## a free-standing (112) film of 8 cation layers cut from tetragonal (P42/nmc) HfO2, indexed on a 3.6 × 3.6 × 5.2 Å cell, with 1 × (O added as a peroxide) on each face per 36 Å² cell
HSE06 on r²SCAN+rVV10 geometries results
remark: not checked against measurements; the k-mesh can miss a band edge
electron affinity (EA) from the bulk conduction band minimum, higher-vacuum-level face: 3.16 eV
EA (bulk band edge, lower-vacuum-level surface): 2.03 eV